compound & symmetry & system & method & remark & result \\
\hline
CuSn$_3$O$_4$ (copper tin oxide) & P4mm, #99 & +2% biaxial strain in the (001) plane & rev-vdW-DF2 & - & near-Fermi-level density of states (DOS, window half-width ≈ 0.2 eV) 0.237 states/eV per atom; elastic strain energy 7.277 meV per atom; direction-averaged in-plane stress σ$_{ip}$ (positive for tension) 3.520 GPa \\
Hf$_2$CS$_2$ & I4/mmm, #139 & - & PBE+D3(BJ) & doubtful & near-Fermi-level density of states (DOS, window half-width ≈ 0.2 eV) 0.076 states/eV per atom \\
ZrCo$_3$B$_2$ (zirconium cobalt boride) & P6/mmm, #191 & - & DFT-PBE & - & near-Fermi-level density of states (DOS, window half-width ≈ 0.2 eV) 0.563 states/eV per atom \\
titanium monoarsenide & P6$_3$/mmc, #194 & -1.5% uniaxial strain along [1-100], other dimensions held & DFT-PBE & - & near-Fermi-level density of states (DOS, window half-width ≈ 0.2 eV) 0.451 states/eV per atom; elastic strain energy 2.333 meV per atom; uniaxial tensile stress (negative in compression) -2.823 GPa \\
Ba2TiTaO6 & P4/mmm & - & TPSS & - & near-Fermi-level density of states (DOS, window half-width ≈ 0.2 eV) 0.224 states/eV per atom \\
CaFeOS & Cmcm & - & AM05 & - & near-Fermi-level density of states (DOS, window half-width ≈ 0.2 eV) 0.660 states/eV per atom; near-E$_F$ spin polarization -81.86 %; maximum site-projected spin moment 3.299 μB \\
LaFe$_2$P$_2$ (lanthanum iron phosphide) & I4/mmm, #139 & +0.8% biaxial strain in the (001) plane & DFT-r2SCAN & - & near-Fermi-level density of states (DOS, window half-width ≈ 0.2 eV) 0.665 states/eV per atom \\
CsCl-type YZn & - & - & DFT-r2SCAN & - & near-Fermi-level density of states (DOS, window half-width ≈ 0.2 eV) 0.907 states/eV per atom; average Fermi velocity 3.838 10⁵ m/s \\
Ti2WCN2 & Imm2 & - & DFT-PBEsol & - & near-Fermi-level density of states (DOS, window half-width ≈ 0.2 eV) 0.401 states/eV per atom \\
HfNbSnO6 & Imm2 & - & DFT-r2SCAN & - & near-Fermi-level density of states (DOS, window half-width ≈ 0.2 eV) 0.171 states/eV per atom \\
SnGe (tin germanide) & Pmma, #51 & +0.75% shear strain between [100] and [010] & PW91 & doubtful & near-Fermi-level density of states (DOS, window half-width ≈ 0.2 eV) 0.119 states/eV per atom \\
CaCu2Si2 & I4/mmm & at 6 GPa & DFT-PBEsol & - & near-Fermi-level density of states (DOS, window half-width ≈ 0.2 eV) 0.295 states/eV per atom \\
intermetallic PdNiSn$_2$ & Pmn2$_1$, #31 & - & DFT (LDA) & - & near-Fermi-level density of states (DOS, window half-width ≈ 0.2 eV) 0.266 states/eV per atom \\
hexagonal molybdenum monophosphide & - & -1.5% biaxial strain in the (0001) plane & PBE+D2 & - & near-Fermi-level density of states (DOS, window half-width ≈ 0.2 eV) 0.368 states/eV per atom; average Fermi velocity 6.491 10⁵ m/s; elastic strain energy 8.185 meV per atom; direction-averaged in-plane stress σ$_{ip}$ (positive for tension) -6.187 GPa \\
intermetallic RuNi$_3$Cu$_2$Al$_4$ & P3m1, #156 & - & DFT-PBE & - & near-Fermi-level density of states (DOS, window half-width ≈ 0.2 eV) 0.491 states/eV per atom \\
TaNbP2 & R-3m & - & DFT-PBEsol & - & near-Fermi-level density of states (DOS, window half-width ≈ 0.2 eV) 0.719 states/eV per atom \\
SnZnSSe & P4/mmm, #123 & - & DFT-PBE & - & near-Fermi-level density of states (DOS, window half-width ≈ 0.2 eV) 0.228 states/eV per atom; average Fermi velocity 8.227 10⁵ m/s \\
intermetallic Mn$_2$Co & Fmmm, #69 & - & DFT-r2SCAN & - & near-Fermi-level density of states (DOS, window half-width ≈ 0.2 eV) 1.141 states/eV per atom; average Fermi velocity 2.867 10⁵ m/s; near-E$_F$ spin polarization 42.99 %; maximum site-projected spin moment 1.814 μB \\
MoC$_2$ (molybdenum carbide) & P6$_2$22, #180 & - & DFT-PBE & - & near-Fermi-level density of states (DOS, window half-width ≈ 0.2 eV) 0.359 states/eV per atom \\
CaGe2 & P63mc & +3% biaxial strain in the (0001) plane & DFT-PBEsol & - & near-Fermi-level density of states (DOS, window half-width ≈ 0.2 eV) 0.139 states/eV per atom; elastic strain energy 14.35 meV per atom; direction-averaged in-plane stress σ$_{ip}$ (positive for tension) 3.272 GPa \\
Ba2HfRuO6 & Fm-3m & +0.75% uniaxial strain along [001] & DFT-r2SCAN & - & near-Fermi-level density of states (DOS, window half-width ≈ 0.2 eV) 0.289 states/eV per atom; near-E$_F$ spin polarization -100 %; maximum site-projected spin moment 1.431 μB; elastic strain energy 0.639 meV per atom; uniaxial tensile stress (negative in compression) 2.146 GPa \\
B32 LiIn & - & - & DFT (LDA) & - & near-Fermi-level density of states (DOS, window half-width ≈ 0.2 eV) 0.231 states/eV per atom; average Fermi velocity 5.787 10⁵ m/s \\
anti-rutile dititanium nitride & - & -3% uniaxial strain along [100] & DFT-PBEsol & - & near-Fermi-level density of states (DOS, window half-width ≈ 0.2 eV) 0.492 states/eV per atom \\
Si$_2$C$_3$ & R3m, #160 & at 6 GPa & rSCAN & - & near-Fermi-level density of states (DOS, window half-width ≈ 0.2 eV) 0.120 states/eV per atom \\
Ta$_2$Si$_3$C$_5$ & P3m1, #156 & - & DFT (LDA) & - & near-Fermi-level density of states (DOS, window half-width ≈ 0.2 eV) 0.296 states/eV per atom \\
Cd$_2$FeClBr$_5$ & P3m1, #156 & - & DFT (LDA) & - & near-Fermi-level density of states (DOS, window half-width ≈ 0.2 eV) 0.616 states/eV per atom; near-E$_F$ spin polarization -100 %; maximum site-projected spin moment 3.354 μB \\
W4TiCN4 & P3m1 & - & WC & - & near-Fermi-level density of states (DOS, window half-width ≈ 0.2 eV) 0.508 states/eV per atom \\
Cu$_2$TlSe$_2$ (copper thallium selenide) & I4/mmm, #139 & +1.2% biaxial strain in the (100) plane & DFT-PBEsol & - & near-Fermi-level density of states (DOS, window half-width ≈ 0.2 eV) 0.444 states/eV per atom; elastic strain energy 1.144 meV per atom; direction-averaged in-plane stress σ$_{ip}$ (positive for tension) 0.898 GPa \\
simple cubic elemental antimony & - & - & r2SCAN+rVV10 & - & near-Fermi-level density of states (DOS, window half-width ≈ 0.2 eV) 0.448 states/eV per atom; average Fermi velocity 16.50 10⁵ m/s \\
W3Mo & P2/m & -2.4% biaxial strain in the (100) plane & AM05 & - & near-Fermi-level density of states (DOS, window half-width ≈ 0.2 eV) 0.485 states/eV per atom; average Fermi velocity 7.456 10⁵ m/s \\
GePb$_3$ & P-4m2, #115 & - & DFT-PBEsol & - & near-Fermi-level density of states (DOS, window half-width ≈ 0.2 eV) 0.257 states/eV per atom \\
1T-TiTe2 & P-3m1 & - & DFT-r2SCAN & - & near-Fermi-level density of states (DOS, window half-width ≈ 0.2 eV) 0.396 states/eV per atom; average Fermi velocity 4.028 10⁵ m/s \\